When hydrogen in an interstitial position (H_i) in Si4TeBr6 (No. 82) is calculated with the study of a defect (r2SCAN+rVV10, against HSE06's band edges), the defect formation energy at mid-gap under the most favorable growth conditions is 1.74 eV.
When BaGe2O5 (Cmce) is calculated with r²SCAN, the density is 6.13 g/cm3, the formation energy ΔEcp relative to the most competing phases is 29 meV per atom and the cohesive energy (E_coh) is 5.24 eV/atom.
We ran r2SCAN+U on Mo7Ta16CrO48 (No. 8) and found that its maximum local magnetic moment is 3.13 Bohr magnetons, its μ_0M_s is 0.00 T and its energy advantage of parallel spin alignment over the best alternative arrangement is -15 meV per magnetic atom.
We ran GGA-PBEsol on AlPtSi (No. 216) and found that its modulus of rigidity (G) is 40 GPa and its modulus of elasticity is 110 GPa.